Calculated properties

N₈NaSr₃Ti₂V₂(001) (P4mm) | r²SCAN | surface energy: 0.62 J/m2